Simulation summary

According to DFT (r2SCAN), Th<sub>4</sub>Si<sub>3</sub>As (Pm-3m) has a lowest principal value of ρ<sub>e</sub>-ph at 300 K from the r2SCAN functional of 31.29 μΩ·cm, a resistivity anisotropy ρ<sub>max</sub>/ρ<sub>min</sub> (r2SCAN) of 1, an electrical resistivity due to phonon scattering at 77 K, calculated with Ziman's formula and the r2SCAN functional of 4.27 μΩ·cm, a temperature coefficient of resistivity (TCR) due to electron-phonon scattering at 300 K, calculated with r2SCAN of 0.38 % per K, a Drude relaxation time at 300 K (r2SCAN) of 17.9 fs and a ħω_p (r²SCAN) of 2.96 eV.
At the DFT (r2SCAN) level, LuAlSnO<sub>5</sub> (Pbam) shows a volume of 11 Å³/atom.
According to DFT (r2SCAN), NbZn<sub>2</sub>Al (P4/mmm) has a net magnetic moment μ of 0.0 Bohr magnetons per atom.
At the DFT (PBE) level, LiRuAs (P4/nmm) shows a net magnetic moment μ of 0.0 Bohr magnetons per atom.
According to DFT (r2SCAN), LiInS<sub>2</sub> (Pmc2<sub>1</sub>) has a r2SCAN-calculated ε<sub>inf</sub> of 4.66.
At the r2SCAN, averaged at 300 K level, KTlSe<sub>2</sub> (I-42d) shows an average hole effective mass of 0.70 m0.
At the DFT (r2SCAN) level, RbCaTaO<sub>4</sub> (R-3) (remark: without LO-TO splitting) shows a highest Γ-point phonon frequency of 866 cm-1.
At the PBE0 level, LiAlF4 (Cccm) shows a volume of 12 Å³/atom.